Calculated properties

## Mg3P2 (magnesium phosphide) (No. 164)
r2SCAN, averaged at 300 K results
mean hole effective mass m_h*: 0.43 m0